Ca2TiSnO6 (I4/m) was studied in r2SCAN+rVV10, where its electron effective mass equals 0.79 m_e.